DFT results

According to r2SCAN+rVV10 with HSE06 band edges, an AlN(101̄0) [P6₃mc]/BN(0001) [P6₃/mmc] heterostructure has a valence offset (film less substrate) of -0.0465 eV and a conduction offset (film less substrate) of 0.0808 eV. According to r2SCAN+rVV10 with HSE06 band edges, a MgI₂(011̄1) [P3̄m1]/Si₃Ge(112) [P4̄m2] [diamond structure (110)] heterostructure has a valence offset (film less substrate) of -1.35 eV and a conduction offset (film less substrate) of 1.97 eV. At the r2SCAN+rVV10 with HSE06 band edges level, a BaSnO₃(100) [Pm3̄m]/MgO(100) [Fm3̄m] heterostructure shows a valence offset (film less substrate) of -0.153 eV and a conduction offset (film less substrate) of -4.26 eV. According to r2SCAN+rVV10 with HSE06 band edges, a CaS(100) [Fm3̄m]/Au₂O₃(010) [Fdd2] heterostructure, lattice match 2 has a valence offset (film less substrate) of 0.417 eV and a conduction offset (film less substrate) of 1.31 eV. According to r2SCAN+rVV10 with HSE06 band edges, a LaFeO₃(100) [Pnma]/CaSnO₃(100) [Pnma] heterostructure has a valence offset (film less substrate) of 1.43 eV and a conduction offset (film less substrate) of 0.882 eV. According to r2SCAN+rVV10 with HSE06 band edges, a KF(100) [Fm3̄m]/La₂O₂S(011̄1) [P3̄m1] heterostructure has a valence offset (film less substrate) of -3.93 eV and a conduction offset (film less substrate) of 0.387 eV. At the r2SCAN+rVV10 with HSE06 band edges level, Fm-3m KF(100) on Fm-3m MnS(100) shows a valence offset (film less substrate) of -5.39 eV and a conduction offset (film less substrate) of 0.188 eV. According to r2SCAN+rVV10 with HSE06 band edges, a SrTiO₃(100) [Pm3̄m]/CuI(100) [F4̄3m] heterostructure has a valence offset (film less substrate) of -1.50 eV and a conduction offset (film less substrate) of -0.724 eV. According to r2SCAN+rVV10 with HSE06 band edges, a SrO(100) [Fm3̄m]/Gd₂Ti₂O₇(100) [Fd3̄m] heterostructure (remark: 4f levels left out) has a valence offset (film less substrate) of 0.569 eV and a conduction offset (film less substrate) of 0.853 eV. According to r2SCAN+rVV10 with HSE06 band edges, a BaF₂(110) [Fm3̄m]/Y₃TaO₇(100) [C222₁] heterostructure, lattice match 2 has a valence offset (film less substrate) of -2.84 eV and a conduction offset (film less substrate) of 0.931 eV. According to r2SCAN+rVV10 with HSE06 band edges, a Xe(100) [Fm3̄m]/CaNb₂O₄(100) [Pbcm] heterostructure has a valence offset (film less substrate) of -4.90 eV and a conduction offset (film less substrate) of -0.0215 eV. According to r2SCAN+rVV10 with HSE06 band edges, a La₂O₃(0001) [P3̄m1]/Ba₂ZrS₄(001) [I4/mmm] heterostructure has a valence offset (film less substrate) of -1.15 eV and a conduction offset (film less substrate) of 2.76 eV.